Computed values

| Compound | Space group | Case | Functional | Remark | Initial-state F 1s binding-energy shift from the perfect crystal (mean over 6 atoms 2.5 Å from the defect's centre) [eV] | Initial-state Ca 2p binding-energy shift from the perfect crystal (mean over 4 atoms 2.5 Å from the defect's centre) [eV] | Initial-state F 1s binding-energy shift from the perfect crystal (mean over 6 atoms 3.9 Å from the defect's centre) [eV] | Initial-state F 1s binding-energy shift from the perfect crystal (mean over 2 atoms 4.8 Å from the defect's centre) [eV] |
|---|---|---|---|---|---|---|---|---|
| CaF2 | Fm-3m | vacancy of F, charge +1 | r2SCAN meta-GGA | such values missed their lab check, which had only other elements | 0.69 | 0.42 | 0.51 | 0.54 |